When cleavage through a sheet of Cu on Mo sites in the (001) plane of MoSi2 (I4/mmm) (C11b structure, Cu sheet of 2.44 nm⁻² or 1 per 4 primitive surface cells, uncharged cell, fracture plane between atomic layers spaced 1.33 Å, Si outermost on each face) is calculated with RPBE on rescaled r²SCAN geometries (remark: not checked against measurements), the change in rigid work of separation per Cu atom relative to the pure crystal is -1.93 eV, the critical stress σ_c for rigid cleavage, estimated at the r²SCAN peak-stress opening is 27.8 GPa and the estimated change in peak cohesive stress (σ_max − σ_max,pure)/σ_max,pure at the r2SCAN peak-traction opening is -13.6 %.

We ran RPBE on rescaled r²SCAN geometries on cleavage through a sheet of Cu on Mo sites in the (100) plane of Mo (Im-3m) (1 Cu per 4 primitive in-plane unit cells (planar density 2.52 × 10¹⁴ cm⁻²), electrically neutral cell, fracture plane between layers initially 1.58 Å apart) (remark: not checked against measurements; may be of another magnetic state) and found that its change in rigid work of separation per Cu atom relative to the pure crystal is -2.05 eV, its critical stress σ_c for rigid cleavage, estimated at the r²SCAN peak-stress opening is 33.6 GPa and its estimated change in peak cohesive stress (σ_max − σ_max,pure)/σ_max,pure at the r2SCAN peak-traction opening is -9.5 %.

When cleavage through a sheet of Cu on Ru sites in the (0001) plane of Ru (P63/mmc) (1 Cu per 3 primitive in-plane unit cells (planar density 5.26 × 10¹⁴ cm⁻²), electrically neutral cell, fracture plane between layers initially 2.13 Å apart) is calculated with r²SCAN+rVV10 on r²SCAN geometries (remark: not checked against measurements), the change in rigid work of separation per Cu atom relative to the pure crystal is -0.98 eV, the critical stress σ_c for rigid cleavage, estimated at the r²SCAN peak-stress opening is 37.9 GPa and the estimated change in peak cohesive stress (σ_max − σ_max,pure)/σ_max,pure at the r2SCAN peak-traction opening is -9.9 %.